First-principles data

crystal; case; theory; remark; mean distance from O to 2 Al neighbours (for the defect's O) [Å]
AlN (aluminum nitride); (Zr_Al–O_N) defect complex, charge state 0, Cs symmetry; HSE06 at r²SCAN's lattice; the ground state's spin is unsure; 1.826